ωB97M-V/SMD//B3LYP-D4 predicts that the intermediate in the aqueous cleavage of the Si-O bond of Si(OSiH3)(OH)2-OH (a cluster model of SiO2) by acid hydrolysis with H3O⁺ (3 further explicit waters, etchant at 1 mol/L, associative path; at this point: adduct) has a Si-O Wiberg bond order (bond to the leaving group) of 0.46, an intrinsic atomic orbital charge on the central Si of 1.90 e and an intrinsic atomic orbital charge on the leaving O of -0.71 e.